DFT results

formula & space group & system & method & remark & CBM depth below vacuum [eV] \\
\hline
AlSiP3 & Pnma & (001) surface, 12.1 Å film & r²SCAN+D3(BJ) & - & 4.65 \\
CsTeSe$_3$ & #14 & (001) surface plane, thickness t = 13.1 Å & HSE06 & - & 2.84 \\
LiAg$_3$Cl$_4$ & #121 & (100) surface plane, thickness t = 8.7 Å & HISS+SOC & - & 4.51 \\
BeHgS$_2$ & #160 & (11-20) surface plane, thickness t = 5.6 Å & HSE06 & - & 3.80 \\
ordered GaTe$_{0.25}$Se$_{0.25}$S$_{0.5}$ & - & isolated sheet & AM05 & doubtful & 3.60 \\
SnGeSiO6 & P312 & (11-20) surface, 9.6 Å film & PBEsol & - & 6.22 \\
hexagonal LaBr$_3$ & - & (0001) surface plane, thickness t = 15.6 Å & sX-LDA & - & 3.11 \\
YCuSe$_2$ & #156 & (11-20) surface plane, thickness t = 8.1 Å & PBEsol & - & 3.27 \\
InScO$_3$ & #160 & (11-20) surface plane, thickness t = 3.4 Å & HSE06 & - & 3.10 \\
Ti$_2$Pd$_2$GaBi & #122 & (110) surface plane, thickness t = 4.3 Å & HSE03 & - & 4.18 \\
Ge$_2$Sb$_2$SeTe$_4$ & #8 & (010) surface plane, thickness t = 11.8 Å & rMS-RPBEl & - & 3.81 \\
BaZrN$_2$ & - & (100)-oriented slab, thickness ≈ 10 Å, Sr substituted for the outermost Ba & sX-LDA & - & 1.76 \\